Calculated properties

formula & space group & functional & net magnetic moment [μB/atom] \\
\hline
PbThV2O8 & I-4m2 & r2SCAN & 0.0 \\